Calculated properties

the (1 1 0) orthorhombic AlY3N surface (Cmcm) (13.6 Å thick) was studied in vdW-DF3-opt2, where its work function equals 3.05 eV.

monoclinic Hg7Cd5S12 (Pm) was studied in DFT (PBEsol) (remark: doubtful: the gap is so narrow that the bands may be crossed or inverted), where its calculated band gap equals 0.04 eV.